Compound & Symmetry & System & Theory & Remark & Result & observed \\
\hline
TiCrMo$_{2}$C$_{2}$N$_{2}$ & P$\bar{3}$m1 & 2/2 superlattice & hybrid DFT (HSE06) & - & maximum spin magnetic moment on a single atom 0.593 μB & - \\
ordered Na$_{0.5}$Li$_{0.5}$TaO$_{3}$ & R3 & 1/1 superlattice & DFT (r2SCAN) & - & electron effective mass 0.96 m₀ & - \\
GeSb$_{2}$Se$_{4}$ & - & 2D form & DFT (LDA) & doubtful & ionization energy 5.77 eV & - \\
Zr2Ge & I4/mcm & - & hybrid DFT (HSE06) & - & ΔE$_{f}$ -0.85 eV/atom & - \\
KInSb & C2/m & - & PET-OMAD-S (machine-learned potential) & - & volume per atom 35.4 Å3/atom & - \\
Ta$_{2}$Al$_{3}$ & C2/m & - & PET-OMat-S (machine-learned potential) & - & volume per atom 16.6 Å3/atom & - \\
Co6AlGa & P4/mmm & 1 + 1 superlattice & MACE-MPA-0 (machine-learned potential) & - & volume per atom 11.5 Å3/atom & - \\
Hf$_{3}$Si & Pm$\bar{3}$n & - & DFT (r2SCAN) & - & electronic DOS in a window of about ±0.4 eV centered on the Fermi energy 1.009 states/eV per atom & - \\
dialuminum triselenide & Imm2 & - & r²SCAN+D4 & - & ΔE$_{f}$ -0.99 eV/atom & Al2Se3 (phase not stated): formation enthalpy -540 kJ/mol (298 K) \\
Lu$_{4}$Sb$_{2}$BiAs & R$\bar{3}$m & 1/1 superlattice & DFT (r2SCAN) & - & electronic DOS in a window of about ±0.4 eV centered on the Fermi energy 0.141 states/eV per atom & - \\
Sr3Ca3Sn2O & P-3m1 & 2 + 2 superlattice & DFT (r2SCAN) & - & volume per atom 29.2 Å3/atom & - \\
NiAuAg$_{2}$ & R3m & - & EAM (force field) & - & elastic constant C$_{44}$ 30.21 GPa; Γ-point frequency of the computational cell's topmost phonon branch 210.3 cm-1; Poisson's ratio from the Hill-averaged bulk and shear moduli 0.367; longitudinal wave velocity of the polycrystalline aggregate 3.683 km s⁻¹; aggregate shear-wave velocity V$_{S}$ 1.690 km s⁻¹; Θ$_{D}$ (elastic) 226.1 K & - \\
Fe$_{2}$CoAl$_{2}$Ga$_{2}$ & Fmmm & 1/1 superlattice & DFT (r2SCAN) & - & Ga–neighbour distance averaged over the 6 closest atoms 2.439 Å & - \\
V$_{4}$W$_{2}$MnFe & Pmm2 & - & DFT (r2SCAN) & doubtful: the cells may be in different spin or electronic states, so their differences needn't come from the stated change & electronic DOS in a window of about ±0.4 eV centered on the Fermi energy 0.663 states/eV per atom & - \\
SnZnS$_{2}$ & - & 2D form, double layer, interlayer rotation 180°, S–S eclipsed across the interface & rVV10 & - & electronic DOS in a window of about ±0.2 eV centered on the Fermi energy 0.313 states/eV per atom; bilayer binding energy 0.429 J/m² & - \\
caesium cyanide & R3m & - & DD-PBE0 & - & median optical transition energy E$_{med}$ 15.21 eV & - \\